Task: estimate the PBE result for the (001) facet of CoMnLi2As2 [P-4m2, #115] (6.2 Å film) (remark: doubtful).
Answer: net magnetic moment 0.23 μB/atom

Q: What does PBE+D3(BJ) give for a freestanding sheet of SnVTiS6 [Cm, #8] (1 layer)?
A: The net magnetic moment is 0.10 μB/atom.

Task: estimate the PBEsol result for the (110) facet of CoFeNbSi [F-43m, #216] (4.1 Å film).
Answer: net magnetic moment 0.00 μB/atom

Task: estimate the PBE result for the (001) facet of NiFe2O3 [I4/mmm, #139] (6.5 Å film).
Answer: net magnetic moment 1.67 μB/atom

Task: estimate the PBE result for the (10-10) facet of cobalt monoaluminide [R-3m, #166] (6.2 Å film).
Answer: net magnetic moment 0.34 μB/atom

Task: estimate the PBEsol result for beta-cobalt metal.
Answer: net magnetic moment 1.61 μB/atom
In the lab, it shows a saturation moment per atom of 1.7 μB (close-packed cubic).

Q: What does PBE give for the (110) facet of Al2NiCo [P4/mmm, #123] (8.2 Å film)?
A: The net magnetic moment is 0.06 μB/atom.

Q: What does PBEsol give for the (001) facet of bcc elemental iron [Im-3m, #229] (9.9 Å film)?
A: The net magnetic moment is 2.49 μB/atom.

Task: estimate the LDA result for Al3CoTaTi [Amm2, #38].
Answer: net magnetic moment 0.00 μB/atom

Task: estimate the PW91 result for a (001)-oriented film of CuNi2Co2 (about 12 Å thick (on the ordered crystal's own axes)).
Answer: net magnetic moment 0.92 μB/atom

Task: estimate the r2SCAN+rVV10 result for 1T-VTe2 [P-3m1].
Answer: net magnetic moment 0.42 μB/atom

Q: What does PBE give for a (10-11) film of Ni3S2 (about 8 Å thick, with V for the outermost Ni)?
A: The net magnetic moment is 0.35 μB/atom.

Task: estimate the PBE+D2 result for a sheet of TiVCr2O4Cl4.
Answer: net magnetic moment 0.75 μB/atom

Q: What does HSE06 give for the (11-20) facet of MnCdTe2 [P3m1, #156] (9.0 Å film) (remark: not the ground state)?
A: The net magnetic moment is 1.25 μB/atom.

Task: estimate the vdW-DF-cx result for a (111)-oriented film of Au3Pd (about 9 Å thick, with Fe for the outermost Au).
Answer: net magnetic moment 1.19 μB/atom

Task: estimate the r2SCAN result for the (010) facet of SnCoNa2O4 [C2/m, #12] (4.7 Å film).
Answer: net magnetic moment 0.46 μB/atom